{"formula": "freestanding (001)-oriented HfO2 thin film 6 cation layers thick, cut from the ferroelectric orthorhombic Pca2_1 phase", "case": "polar axis c, with 1 × (Cl⁻ added on the positive face and H⁺ added on the negative face) per 26 Å² cell", "xc": "r2SCAN+rVV10", "remark": "not checked against measurements", "mean bond length of oxygen with 2 cation neighbours on the negatively polarised face [angstrom]": 2.00, "mean net atomic charge from Bader analysis for oxygen bonded to 2 cations on the face at the negative end of the polarisation [e]": -1.25, "mean bond length of oxygen with 3 cation neighbours on the negatively polarised face [angstrom]": 2.16, "mean net atomic charge from Bader analysis for oxygen bonded to 3 cations on the face at the negative end of the polarisation [e]": -1.35, "average M–(μ_2-OH) bond length at the P− surface [angstrom]": 2.16, "⟨q_Bader⟩ for OH coordinated by 2 cations on the negative polar face [e]": -0.67}
{"formula": "slab model of the monoclinic Hf0.5Zr0.5O2 (010) surface (P21/c, free-standing, 5 cation layers)", "case": "Hf and Zr in alternate planes, bare", "xc": "r2SCAN+rVV10", "remark": "not checked against measurements; it may have no barrier to the lower form; only metastable", "mean cation–O bond length for 2-coordinate O on the lower-vacuum-level side [angstrom]": 1.97, "avg. O Bader charge (bound to 2 cations, lower-E_vac face) [e]": -1.22, "mean cation–O bond length for 3-coordinate O on the lower-vacuum-level side [angstrom]": 2.18, "avg. O Bader charge (bound to 3 cations, lower-E_vac face) [e]": -1.37}
{"formula": "freestanding (010)-oriented ZrO2 thin film 6 cation layers thick, cut from the ferroelectric orthorhombic Pca2_1 phase", "case": "polar axis c, in-plane lattice relaxed, with areas as cut, bare", "xc": "r2SCAN+rVV10", "remark": "not checked against measurements", "mean cation–O bond length for 2-coordinate O at the surface [angstrom]": 1.98, "mean QTAIM charge of surface O with 2 nearest-neighbour cations [e]": -1.22, "mean cation–O bond length for 4-coordinate O at the surface [angstrom]": 2.24, "mean QTAIM charge of surface O with 4 nearest-neighbour cations [e]": -1.38}